Computed values

compound, symmetry, case, theory, remark, result
Sc2CuAl3, R-3m, -, r²SCAN, -, average second-order on-site IFC of Sc atoms 100 N/m; average second-order on-site IFC of Cu atoms 79 N/m; average second-order on-site IFC of Al atoms 124 N/m
silicon pyrophosphate, P2₁/c, -, r²SCAN, -, "ωLO,max 1309 cm^-1"
HfIr3B4, P63/m, holes, HSE06 + SOC, -, S at carrier concentration 1e+18 cm⁻³ and T = 900 K 2 μV/K; S at carrier concentration 1e+19 cm⁻³ and T = 900 K 2 μV/K; S at carrier concentration 1e+20 cm⁻³ and T = 900 K 1 μV/K; S at carrier concentration 1e+21 cm⁻³ and T = 900 K -5 μV/K
brownmillerite-type Sr₂Fe₂O₅, Ima2, at 300 kelvin, r2SCAN+U, -, upper cut-off frequency enclosing 50% of the integrated spectral thermal conductivity κ(ω) for 100 nm grains 63 cm^-1; upper cut-off frequency enclosing 90% of the integrated spectral thermal conductivity κ(ω) for 100 nm grains 423 cm^-1
double perovskite Sr₂DyRuO₆, -, -, r2SCAN and HSE06, -, static εr 21.9
ZnPdF₆, R3̄, -, r²SCAN, without LO-TO splitting, maximum zone-center phonon frequency (no LO-TO splitting) 582 cm^-1
Cd₄TeSe₃, R3m, holes, HSE06 + SOC, -, S at carrier concentration 1e+18 cm⁻³ and T = 300 K 409 μV/K; S at carrier concentration 1e+19 cm⁻³ and T = 300 K 212 μV/K; S at carrier concentration 1e+20 cm⁻³ and T = 300 K 47 μV/K
ZrTiO4, I41/a, holes, r2SCAN + SOC, -, maximum PF/τ at 300 K 16 ×10¹⁰ W/(m K² s); maximum PF/τ at 600 K 37 ×10¹⁰ W/(m K² s); maximum PF/τ at 900 K 42 ×10¹⁰ W/(m K² s)
BaSi(PO₄)₂, C2/m, -, r²SCAN, -, average static dielectric constant 8.0; mean polar phonon frequency 62 meV; mean phonon energy 65 meV
HfSnO₄, I4₁md, at 300 kelvin, r²SCAN, -, upper cut-off frequency enclosing 50% of the integrated spectral thermal conductivity κ(ω) for 100 nm grains 110 cm^-1; upper cut-off frequency enclosing 90% of the integrated spectral thermal conductivity κ(ω) for 100 nm grains 262 cm^-1
LiMnVF6, P42nm, at 300 K, r2SCAN+U, -, "lattice thermal conductivity κL 2.4 W/(m K); monoisotopic lattice thermal conductivity 2.4 W/(m K); κ_lat (grain size 100 nm) 2.2 W/(m K); phonon thermal diffusivity 0.81 mm²/s; heat capacity at constant volume (Cv) 3.00 MJ/(m³ K); anharmonic linewidth/frequency (heat-capacity-weighted, %) 6.4"
Hg2OI, C2/c, -, r2SCAN+rVV10 and r2SCAN, -, "position of the strongest infrared absorption band 482 cm^-1; integrated molar absorption coefficient of the strongest IR band 825 km/mol; sum of infrared (IR) band intensities 1583 km/mol; ωLO,max 531 cm^-1"